According to PBEsol, Al1 H6 Na1 Sr1 (F-43m, no. 216) (strained +1.5% in shear between [001] and [110]) has an energy relative to the unstrained cell of 0.206 meV/atom and a shear stress of 0.406 GPa.
At the r2SCAN level, AgCu2AsSe4 (I-42m) (on the lattice of AgCu2AsS4) (remark: without LO-TO splitting) shows a highest zone-center phonon frequency of 306 cm⁻¹.
According to GLLB-SC, half-Heusler HfPtGe ((111) biaxial strain, ε = +1.6%) has a computed smallest direct gap of 1.230 eV.
At the r2SCAN level, Sb1 Sr1 Ti1 (I4/mmm, no. 139) ((110) biaxial strain, ε = +1%) shows a strain normal to the (110) plane of -0.355 %.
According to revPBE0, Ga1 In1 P1 Sb1 (P222_1, no. 17) has a volume of 27.5 Å³ per atom.
According to HSE06, Cd1 Hg2 S4 Zn1 (I-42m, no. 121) has a computed band gap of 1.36 eV.
According to r2SCAN, Ge1 Pd1 Sc1 (P-62m, no. 189) has a resistivity from phonons at 300 K (in the basal plane) of 68.67 μΩ cm, a resistivity from phonons at 300 K (along c) of 32.17 μΩ cm, an electron-phonon coupling constant λ of 0.634 and an electrons' mean free path at 300 K of 3.223 nm.
At the r²SCAN+SOC level, Au1 In2 (Fm-3m, no. 225) shows a density of states within about 0.2 eV of the Fermi level of 0.327 states/eV per atom and a mean Fermi velocity of 11.52 10⁵ m/s.